First-principles data

Task: estimate the r²SCANh result for KNd2CuS4 (space group Cmcm).
Answer: density 4.37 g/cm^3 and energy relative to competing phases -12 meV/atom

Task: estimate the DFT (r2SCAN) result for CsAgPdTe2 (space group #10).
Answer: calculated Eg 0.1 eV

Q: What does r²SCAN+U, with Gd³⁺ and U = 5 eV give for GdB5O9 (space group #1) (U: 5, valence: 3)?
A: The position of the highest occupied 4f level (r2SCAN+U) is -5.7 eV and the position of the lowest unoccupied 4f level (r2SCAN+U) is 6.2 eV.

Q: What does r²SCAN+rVV10 give for TlAuCl2 (space group #62)?
A: The net magnetization is 0.0 μB per atom.

Q: What does DFT (PBE) give for Cs3CrSe3 (space group #193)?
A: The maximum local magnetic moment is 2.80 μB, the Js is 0.00 T and the ferromagnetic stabilization energy relative to the lowest competing magnetic order is -49 meV per magnetic atom.

Q: What does r²SCAN+U give for K6Ni7F21 (space group #148)?
A: The calculated Eg is 0.0 eV.

Q: What does DD-r²SCANH with spin-orbit coupling give for Na5Au(CO3)3 (space group #2)?
A: The offset of the lowest direct gap above the band gap computed with DD-r²SCANH is 0.00 eV.

Q: What does DFT (r2SCAN) give for K2NaMoF6 (space group #225)?
A: The shear modulus is 25 GPa and the Young's modulus of elasticity is 63 GPa.

Q: What does r²SCAN+U give for LiV4OF7 (space group #99)?
A: The calculated min. direct gap is 0.73 eV.

Q: What does r²SCAN+rVV10 give for NiPdCl6 (space group #148)?
A: The calculated min. direct gap is 0.88 eV.

As measured, TlInS2 (C2/c) has a band gap of 2.2 eV (indirect).
Task: estimate the hybrid DFT (HSE06) result for thallium indium sulfide (TlInS2) (space group #166).
Answer: calculated Eg 1.2 eV

Q: What does r²SCAN+rVV10 give for CsCr2F6 (space group #74)?
A: The ΔEf is -3.1 eV/atom.